| compound | symmetry | system | theory | remark | result |
|---|---|---|---|---|---|
| NpRu2Si2 (1 0 0) surface | I4/mmm, #139 | 8.2 Å film | DFT (r2SCAN) | - | calculated band gap 0.0 eV |
| SrMgGe (1 0 0) surface | Pnma, #62 | 7.8 Å film | DFT (r2SCAN) | - | EA 3.3 eV |
| SmRhO3 (0 0 1) surface | Pnma, #62 | 5.3 Å film | HSE12 | - | magnetization M 1.0 μB/atom |
| Zr5Ge3N | P63/mcm, #193 | C on the N site, 1 in 4 | PET-OMat-S (machine-learned potential) | - | substitution energy 1.6 eV |
| RbNa2Bi | Fm-3m | (110) surface, 14.1 Å film | DFT-PBEsol | - | surface energy γ 0.3 J/m^2 |
| O1-NiO2 | - | - | rev-vdW-DF2 | - | atomic volume 10 Å3/atom |
| LuZn2 (1 1 0) surface | Imma, #74 | 5.5 Å film | DFT (r2SCAN) | - | surface energy γ 1.6 J/m^2 |
| TiTa2Mo6 (11-20) surface | P-31m, #162 | 7.7 Å film | BEEF-vdW | - | electron work function 4.2 eV |
| Tl2InWO3F3 | R3 | - | rSCAN | doubtful | orientationally averaged effective hole mass (harmonic average) 2.020 mₑ |
| La3CuO6 | - | (110) surface slab, about 10 Å thick (on the ordered crystal's own axes), with S for the outermost O | DFT (LDA) | - | ionization potential 5.8 eV |
| AuCu6Sn5 | P-6m2, #187 | neutral Sn self-interstitial, 36-atom cell, from the pure elements | AM05 | doubtful: it includes the strain energy of another functional's geometry | energy of formation -0.9 eV |
| HfPtS3Se | Pm | sheet, 1 layer | HSE06+D3 | doubtful | ionization potential 6.6 eV |
| TaIrCu4 | F-43m | neutral Ta-on-Ir antisite, 24-atom cell, from the pure elements | DFT (r2SCAN) | - | energy of formation 1.8 eV |
| 1T-HfTe2 | P-3m1, #164 | 2D sheet, 3 layers | DFT (r2SCAN) | - | DOS near EF (about ±0.2 eV) 0.160 states/eV per atom |
| AlB2-type ZrB2 | P6/mmm, #191 | - | hybrid DFT (HSE06) | - | DOS near EF (about ±0.4 eV) 0.090 states/eV per atom |
| Ga6AlAs5Sb2 | P1 | Te substituting for Sb (next to 3 Al and 1 Ga), 1 in 6 | DFT (r2SCAN) | doubtful | substitution energy 0.1 eV |
| Zr5Te6 | P-3m1, #164 | Pb on the Zr site (site 4 of 4), 1 in 15 | DFT (r2SCAN) | - | substitution energy 2.5 eV |
| Cs2LiAlH6 | Fm-3m, #225 | - | hybrid DFT (HSE06) | - | calculated band gap 3.1 eV |
| α-GeSe | - | Te on the Ge site, 1 in 16 | PET-OMAD-S (machine-learned potential) | doubtful: it includes the strain energy of another functional's geometry | substitution energy 1.4 eV |
| Zr3S2Se3Te | Cm, #8 | 2D sheet, 2 layers | HSE06+D3 | - | calculated band gap 0.6 eV |
| K3F2Br | Immm, #71 | - | DFT (r2SCAN) | - | enthalpy of formation -2.6 eV/atom |
| Pt8Bi | C2/m, #12 | - | DFT-PBEsol | - | DOS near EF (about ±0.4 eV) 1.064 states/eV per atom |
| Co2AlSi (1 1 0) surface | Fm-3m, #225 | 7.9 Å film | DFT-PBEsol | - | magnetization M 0.0 μB/atom |
| Si4CGe3 | Cm | - | DFT (LDA) | - | DOS near EF (about ±0.4 eV) 0.118 states/eV per atom |
| Sr2CuF6 | Cmce | Al substituting for Cu, 1 in 4 | hybrid DFT (HSE06) | doubtful | calculated largest spacing between adjacent energy levels near the Fermi level 2.359 eV |
| MgCu2SiSe4 | Pmn21, #31 | B on the Si site, 1 in 4 | r²SCAN+rVV10 | - | substitution energy 1.3 eV |
| Rh3Cu (11-20) surface | P-6m2, #187 | 5.3 Å film | r²SCAN+SOC | - | calculated band gap 0.0 eV |
| ScHfSn (1 0 0) surface | P4/nmm, #129 | 6.3 Å film | DFT (r2SCAN) | - | surface energy γ 1.7 J/m^2 |
| Bi4O7 | P-1, #2 | - | TPSS | - | electron band mass 1.23 mₑ |
| MgCd3SSe3 | Cm | (010) surface, 10.6 Å film | HSEsol | - | EA 3.9 eV |
| chalcopyrite MgGeP2 | - | Zr on the Mg site, 1 in 10 | DFT (r2SCAN) | - | length of lattice vector a 5.769 Å; lattice parameter c 10.68 Å; average distance from the dopant site to its 4 nearest neighbors 2.556 Å; atomic volume change ΔΩ/Ω0 0.765 % |
| TaIr | Pmma, #51 | W on the Ir site (site 1 of 2), 1 in 12 | DFT (r2SCAN) | - | length of lattice vector a 13.74 Å; lattice parameter b 2.917 Å; lattice parameter c 4.793 Å; average distance from the dopant site to its 12 nearest neighbors 2.870 Å; atomic volume change ΔΩ/Ω0 0.944 % |